r2SCAN meta-GGA run on LiTiPtAl (F-43m, No. 216) finished: formation energy from the elements = -0.93 eV/atom
r2SCAN+rVV10 run on NaTlBr4 (P21/c, No. 14) finished: formation energy from the elements = -0.97 eV/atom